Computed values

formula & system & functional & remark & result \\
\hline
gas-phase dissociative ionization e⁻ + SiCl2(OMe2) → SiCl(OMe2) + Cl⁺ + 2 e⁻ & - & PBE0-D3(BJ)//ωB97X-D3(BJ) & not checked against measurements & thermochemical threshold E$_{th}$(0 K) 17.33 eV \\
a-InGaZnO$_{4}$ at a low density of 5.24 g/cm³ & In atom (bonded to 5 O at 2.07 to 2.36 Å), sample 5, generated by quenching, no defect introduced & LAK on r²SCAN geometries & such values missed their lab check, which had only other elements; a learned potential made the glass & ¹¹⁵In quadrupolar coupling constant C_Q -153 MHz \\
hydrogen-passivated Si$_{0.5}$Ge$_{0.5}$(100)-(2×1) surface with a single H on every dimer atom & reaction Ge-H* + Si2H6 → Ge-SiH2(SiH3)* + H2, slab cell with a surface area of 1.22 nm² & r²SCAN+rVV10 & this method missed its lab check on barriers; one random arrangement of the alloy & E$_{TS}$ − E$_{IS}$, with the adsorbed state as initial state (IS) 2.00 eV; apparent activation energy relative to the separated reactants 1.64 eV \\
gas-phase dissociative electron attachment e⁻ + SiMe3(O2CH) → SiMe3 + O2CH⁻ & - & r²SCAN-D4//ωB97X-D3(BJ) & not checked against measurements & thermochemical threshold E$_{th}$(0 K) 1.74 eV \\